Computed values

When cesium gallium bromide (Cs<sub>5</sub>GaBr<sub>6</sub>) in C2/m, no. 12 is calculated with r2SCAN+rVV10, the mean Bader charge (Cs) is 0.83 e, the mean Bader charge (Ga) is 0.68 e and the mean Bader charge (Br) is -0.81 e.